Simulation summary

Task: estimate the r²SCAN+rVV10 result for SiH(NMe2)3 adsorbed on hydroxylated monoclinic HfO2(001), with 7.6 bridging OH per nm² (molecularly adsorbed at 0.95 per nm²).
Answer: Q_Bader(adsorbate), net 0.08 e and adsorbate-induced shift of the vacuum level -0.81 eV

Task: estimate the rev-vdW-DF2 result for SiI2N(C(CH3)(NCH(CH3)2))(CH(CH3)2) adsorbed on Ni/Si-terminated NiSi(010) (axes b < a < c) (remark: some starts fell apart, so it may be short-lived).
Answer: adsorbate net charge from Bader charge analysis -1.48 e, adsorbate-induced work function change, one adsorbate per 1.73 nm² -0.66 eV and maximum harmonic vibrational wavenumber of the adsorbate 3041 cm^-1

Task: estimate the rev-vdW-DF2 result for SiH3SiH2SiH2 on Me-amd-precovered Co/Si-terminated CoSi(100) (3.2 Me-amd/nm²) (1.56 nm² cell, Me-amd: N,N'-dimethylacetamidinate) (remark: the layer has a lower arrangement that the search missed).
Answer: adsorbate net charge from Bader charge analysis -0.33 e, Δφ on adsorption 0.42 eV and maximum harmonic vibrational wavenumber of the adsorbate 2191 cm^-1

Task: estimate the r²SCAN+rVV10 result for GaMe3 adsorbed on bare anatase TiO2(001) (molecularly adsorbed at 0.78 per nm²) (remark: partly dissociated, with a bond stretched by over 18%; the real surface's reconstruction is left out; the surface is metastable, as it has a lower form; a bond of the surface opens).
Answer: Q_Bader(adsorbate), net 0.24 e and adsorbate-induced shift of the vacuum level -0.09 eV

Q: What does r²SCAN+rVV10 give for SiH2(NHtBu)2 adsorbed on a free monolayer of WS2 (molecularly adsorbed at 0.72 per nm²)?
A: The Q_Bader(adsorbate), net is 0.01 e and the adsorbate-induced shift of the vacuum level is -0.15 eV.

Task: estimate the rev-vdW-DF2 result for HCOO/Mo(110) with 2.3 EtCp nm⁻² preadsorbed (1.75 nm² surface supercell).
Answer: adsorbate net charge from Bader charge analysis -1.34 e, Δφ on adsorption 0.09 eV and maximum harmonic vibrational wavenumber of the adsorbate 2978 cm^-1

Q: What does r²SCAN+rVV10 give for BCl3 adsorbed on bare tetragonal SrTiO3(001), TiO2-ended (coverage 0.83 per nm², intact) (remark: the real surface's reconstruction is left out)?
A: The Q_Bader(adsorbate), net is 0.08 e and the adsorbate-induced shift of the vacuum level is 0.76 eV.

Task: estimate the rev-vdW-DF2 result for Hf(NH3)Cl3* on Hf/N-terminated HfN(100).
Answer: adsorbate net charge from Bader charge analysis -0.55 e, adsorbate-induced work function change, one adsorbate per 1.03 nm² -0.23 eV and maximum harmonic vibrational wavenumber of the adsorbate 3431 cm^-1

Task: estimate the rev-vdW-DF2 result for SiH3CH3 adsorbed on the Si-terminated (110) face of Mo3Si after preadsorption of 7.4 CH3 species per nm² (1.35 nm² surface supercell) (remark: the layer rearranges into a higher form than its reference, and a lower one may exist; the layer has a lower arrangement that the search missed).
Answer: adsorbate net charge from Bader charge analysis -0.59 e, Δφ on adsorption -0.05 eV and maximum harmonic vibrational wavenumber of the adsorbate 3040 cm^-1

Q: What does rev-vdW-DF2 give for MoCl5 adsorbed on Si-terminated tetragonal MoSi2(112) precovered with 6.5 CH3 per nm² (1.24 nm² cell) (remark: the surface itself rearranges; includes a transfer of charge that depends on the cell, and is probably overstated; it may split as it lands; the layer has a lower arrangement that the search missed; may include a further rebuilding of the surface)?
A: The adsorbate net charge from Bader charge analysis is -0.66 e, the Δφ on adsorption is 1.61 eV and the maximum harmonic vibrational wavenumber of the adsorbate is 403 cm^-1.

Q: What does r²SCAN+rVV10 give for SiHCl3 on the bare (111) surface of bixbyite In2O3 (molecularly adsorbed at 0.56 per nm²) (remark: at best metastable, as a reacted form is lower in r2SCAN+rVV10)?
A: The Q_Bader(adsorbate), net is 0.13 e and the adsorbate-induced shift of the vacuum level is 0.55 eV.

Q: What does rev-vdW-DF2 give for atomic O adsorbed on Al/Co-terminated CoAl(110) precovered with 6.6 AlCl per nm² (0.91 nm² surface supercell)?
A: The adsorbate net charge from Bader charge analysis is -1.50 e, the Δφ on adsorption is 0.02 eV and the maximum harmonic vibrational wavenumber of the adsorbate is 490 cm^-1.